[scalar-relativistic r2SCAN] He + Ru system (two neutral atoms in free space), lowest electronic state found, positive if the Ru end is positive: dipole moment (0.7 Å apart) = 1.28 D, dipole moment (0.8 Å apart) = 1.24 D, dipole moment (0.9 Å apart) = 1.14 D, dipole moment (1 Å apart) = 1.03 D, dipole moment (1.1 Å apart) = 0.93 D, dipole moment (1.2 Å apart) = 0.83 D
[ωB97M-V without VV10//ωB97X-D3(BJ)] gaseous Mo(C2H4), name: (ethylene)molybdenum: dipole moment = 2.96 D